Calculated properties

* brannerite-type MgV2O6 (space group C2/m): r2SCAN meta-GGA heat of formation -2.66 eV/atom; vs experiment: formation enthalpy = -2208.3 kJ/mol (298 K)
* cubic NaScO₂ (space group Fd3̄m): r2SCAN meta-GGA heat of formation -3.10 eV/atom